Simulation summary

- Ru(10-15) with adsorbed CH3C(O)NCH: rev-vdW-DF2 minimum adsorbate–surface C–Ru distance 2.12 Å, minimum adsorbate–surface N–Ru distance 2.06 Å, minimum adsorbate–surface O–Ru distance 2.03 Å, max. C-H bond length (adsorbate) 1.11 Å, max. C-N bond length (adsorbate) 1.40 Å, carbon–carbon bond length in the adsorbate 1.50 Å